Computed values

trigonal KNaTiF6 (space group #149), +2% isotropic strain within the (10-10) plane by evGW0@r2SCAN → calculated band gap 11.09 eV
zircon-type LuPO4 (space group #141), under uniaxial strain of +3% in the [001] direction, other dimensions fixed by sX-LDA → calculated band gap 7.40 eV; vs measured: unstrained LuPO4 (I41/amd): band gap 8.27 eV (approximate value)
orthorhombic ZnLuNO (space group #51) by PBEsol (remark: without LO-TO splitting) → highest zone-center phonon frequency 543 cm-1
orthorhombic ThTeF2 (space group #59), uniaxially strained by -0.8% along [001] by OFR2 → volume 18.9 Å³/atom